{"compound": "wurtzite GaN", "space_group": "P63mc", "system": "Mn on Ga's site next to a vacancy of Ga, charge -2, spin 3/2, about Cs symmetry, nucleus: Ga with 4 N at 1.94 to 1.95 Å, 3.2 Å from the atom with the most spin, mean of 2 alike, the higher in isotropic coupling's size of 2 such", "method": "HSE06", "remark": "may be spin-contaminated; the isotropic part lacks core polarization", "isotropic ⁶⁹Ga hyperfine coupling a [MHz]": 16.1, "axial ⁶⁹Ga hyperfine coupling b (A∥ = a + 2b) [MHz]": 1.31}